First-principles data

When the (311) facet of half-Heusler TaCoSn (outermost layer Co, subsurface Ta, from the bulk band edges) is calculated with r2SCAN, the ionization energy is 4.43 eV. We ran HSE06 on the (112̄0) facet of rhombohedral double perovskite Ba₂BiSbO₆ (outermost layer half a plane of O, subsurface O, from the bulk band edges) and found that its ionization energy is 5.51 eV. When the (0001) facet of YPt₂B [P6₂22, hexagonal] (outermost layer YPt₂, subsurface B) is calculated with r2SCAN, the WF is 3.88 eV. When the (010) facet of β-B₂O₃ (outermost layer O, subsurface B) is calculated with r2SCAN, the γ_surf is 0.63 J m⁻². As measured, B2O3 (phase not stated) has a mean surface energy of 0.096 J/m² (solid). We ran r²SCAN with HSE06 band edges on the point defect Alᵢ in Sr₂Al₂O₅ [Ima2, orthorhombic] (in the growth environment that most promotes this defect) (remark: further charges may be stable) and found that its formation energy with the Fermi level at midgap is 1.37 eV. When the (001) facet of In₂TeS₂ [I4₁md, tetragonal] (outermost layer half a plane of In, subsurface 2 S) is calculated with r²SCAN+rVV10, the WF is 5.93 eV. We ran r²SCAN+rVV10 on the (001) facet of orthorhombic SiP₂ [Pnma, orthorhombic] (outermost layer P, subsurface 2 P) and found that its cleavage energy is 21.3 meV Å⁻² and its direction-averaged surface stress (tensile positive) is -0.1 N/m. When the point defect Li_Zn in KZn₂(BO₃)Cl₂ [R32, rhombohedral] is calculated with r²SCAN with HSE06 band edges (remark: further charges may be stable), the zero-phonon transition energy for electron capture by the q = 0 defect is 3.88 eV, the relaxation energy for electron capture in charge state 0 is 1.89 eV, the average vibrational quantum for electron capture by a centre of charge 0 is 52 meV, the configuration-coordinate crossing-point barrier for electron capture by the 0 charge state is 0.53 eV, the E_em (radiative e⁻ capture, initial charge 0) is 1.99 eV and the luminescence band width at room temperature for capture of an electron by the defect with charge 0 is 0.84 eV. When the point defect F_O in Rh₂O₃(II) (growth environment most conducive to this defect, lattice site 4c (0, 0.55, 0.25)) is calculated with r²SCAN with HSE06 band edges, the formation energy at the VBM for charge state +1 is -0.24 eV and the formation energy at the VBM for charge state 0 is 2.24 eV. When a N_O-N_O pair in monoclinic HfO₂ [P2₁/c, monoclinic] is calculated with HSE06, the pairing energy (E_F = E_v + E_g/2, > 0 is attractive) is -0.24 eV, the pairing energy (n-type limit, E_F = E_c, > 0 is attractive) is -0.24 eV and the pairing energy (neutral defects, > 0 is attractive) is 1.48 eV. We ran r²SCAN+rVV10 with HSE06 band edges on the point defect Br_Se in AgGaP₂Se₆ [P3̄1c, trigonal] (in the growth environment that most promotes this defect) and found that its formation energy with the Fermi level at midgap is 1.19 eV. When the point defect Cuᵢ in chalcopyrite CuAlSe₂ (in the growth environment that most promotes this defect) is calculated with r²SCAN with HSE06 band edges, the formation energy at the VBM for charge state +1 is 0.51 eV, the formation energy at the VBM for charge state 0 is 2.47 eV and the formation energy at the VBM for charge state -1 is 4.45 eV. When Ga migration by the interstitial mechanism in GeO2 [P42/mnm] (rutile, charge +3) is calculated with r2SCAN, the E_mig along [0 0 1] is 0.38 eV and the upper-bound migration barrier for 3D percolation is 2.36 eV. When the (001) facet of C₁₀H₁₅CaNO₉P₂ [P1̄, triclinic] (outermost layer H, subsurface O, from the bulk band edges) is calculated with HSE06, the conduction band minimum below the vacuum level is 2.84 eV. When a Ta_Hf-Y_Hf pair in ordered Hf₀.₅Zr₀.₅O₂ [Pc, monoclinic] (ordered mixed crystal) is calculated with HSE06 (remark: some electrons of Ta_Hf–Y_Hf(-5) may be the host's own; Ta_Hf–Y_Hf(-5) may not be converged; shallow levels aren't counted), the min. stable charge state is -5 e. We ran r2SCAN on the (110) facet of Be₂C [Fm3̄m, cubic] (outermost layer Be₂C, subsurface Be₂C) and found that its γ_surf is 2.33 J m⁻².